[PBE] orthorhombic VReB in No. 63: decomposition energy ΔE_d (compound minus competing phases) = 24 meV per atom
[r2SCAN+D4] triclinic Rh2TeBr5 in No. 2: decomposition energy ΔE_d (compound minus competing phases) = 7 meV per atom
[r2SCAN+rVV10] monoclinic Pd2S3Cl in No. 12: decomposition energy ΔE_d (compound minus competing phases) = 26 meV per atom
[r2SCAN+U+rVV10] RbVWBr6 in P3m1: decomposition energy ΔE_d (compound minus competing phases) = 24 meV per atom
[r2SCANh] Tl2BaHgF6 in R-3: decomposition energy ΔE_d (compound minus competing phases) = 88 meV per atom
[r2SCAN] trigonal LaLu2Pt2 in No. 156: decomposition energy ΔE_d (compound minus competing phases) = 86 meV per atom, D(E_F) = 0.40 per eV per atom
[PBE] YPdPb in F-43m: decomposition energy ΔE_d (compound minus competing phases) = 42 meV per atom
[rev-vdW-DF2] rhombohedral Ca2PoBr2 in No. 166: decomposition energy ΔE_d (compound minus competing phases) = 21 meV per atom